First-principles data

| Compound | System | Functional | Remark | Intrinsic-atomic-orbital (IAO) charge of Si (ground state) [e] |
|---|---|---|---|---|
| SiO2/Si(001) interface | Si atom (bonded to 4 Si at 2.34 to 2.37 Å; 4.4 Å from the defect's centre; 2.4 Å into the Si from the interface) at P on Si's site with added H (charge 0; 3.2 Å into the Si from the interface) in a stack | hybrid DFT (HSE06) | one small model of the interface | -0.17 |
| ZrO2/SiO2 bilayer on (001) silicon | Si atom (bonded to 3 O at 1.62 to 1.67 Å and 1 Si at 2.51 Å; 1.4 Å from the defect's centre; 2.4 Å into the amorphous SiO2 from the Si/SiO2 interface at the channel's upper face) at an O vacancy (charge 0; 2.2 Å into the amorphous SiO2 from the Si/SiO2 interface at the channel's upper face) in a stack | hybrid DFT (HSE06) | one small model of the interface | 1.38 |
| HfO2/SiO2 on s-Si0.75Ge0.25(001) (pseudomorphic to Si) | Si atom (bonded to 3 Si at 2.36 to 2.38 Å and 1 Ge at 2.42 Å; 5.6 Å from the defect's centre; 1.7 Å into the Si0.75Ge0.25 from the Si0.75Ge0.25/SiO2 interface at the channel's upper face) at interstitial H (charge 0; spin moment 1 μB; 1.4 Å into the amorphous SiO2 from the Si0.75Ge0.25/SiO2 interface at the channel's upper face) in a stack | hybrid DFT (HSE06) | one small model of the interface; the alloy is an ordered stand-in | -0.14 |
| SiO2 on (1-100)-oriented SiC (4H polytype) | Si atom (bonded to 3 C at 1.83 to 1.88 Å and 1 Si at 2.25 Å; bonded to the added Si; 1.3 Å into the 4H-SiC from the interface) at Si on C's site (charge 0; 0.2 Å into the amorphous SiO2 from the interface) in a stack | hybrid DFT (HSE06) | one small model of the interface | 0.76 |
| Al2O3/Si(001) interface | Si atom (bonded to 1 H at 1.51 Å, 1 O at 1.67 Å and 2 Si at 2.35 to 2.37 Å; bonded to the added H; 0.5 Å into the Si from the interface) at an O vacancy with added 2 H (charge 0; 0.2 Å into the Si from the interface) in a stack | hybrid DFT (HSE06) | one small model of the interface; includes a wider rearrangement of the stack | 0.68 |
| SiO2 on strained Si0.75Ge0.25(110) lattice-matched in plane to Si | Si atom (bonded to 1 H at 1.60 Å, 1 O at 1.63 Å and 2 Si at 2.33 to 2.34 Å; bonded to the added H; 0.4 Å into the Si0.75Ge0.25 from the interface) at interstitial H (charge +1; 1.4 Å into the Si0.75Ge0.25 from the interface) in a stack | hybrid DFT (HSE06) | one small model of the interface | 0.75 |